Calculated properties

With PBEsol, we obtain for HfZrTi₂N₄ [Pmmm, #47] (-0.8% (010) biaxial strain) an average DOS within approximately ±0.2 eV of the Fermi level of 0.383 states/eV per atom, a strain energy per atom of 2.975 meV atom⁻¹ and a direction-averaged in-plane stress σip (positive for tension) of -5.843 GPa.

Calculations on ZrSnTe₄ [P3̄m1, #164] with PBE+D3(BJ) yield an average DOS within approximately ±0.2 eV of the Fermi level of 0.362 states/eV per atom, a G_VRH of 14.11 GPa, a Young's modulus E in the Hill approximation of 37.10 GPa, an elastic tensor component C11 of 72.04 GPa, an elastic tensor component C12 of 21.82 GPa and an elastic tensor component C13 of 18.62 GPa.

Calculations on BaCaCd₄Sb₄ [P2/m, #10] (uniaxial strain ε = +1.5% along [010]) with PBE (remark: doubtful) yield an average DOS within approximately ±0.2 eV of the Fermi level of 0.034 states/eV per atom.

With WC, we obtain for PdFe₃ [R3̄m, #166] an average DOS within approximately ±0.2 eV of the Fermi level of 0.870 states/eV per atom, a mean Fermi velocity ⟨vF⟩ of 3.074 10⁵ m/s, an electron spin polarization in an energy window around EF of -65.71 % and a highest spin magnetic moment among all atomic sites of 2.803 μB.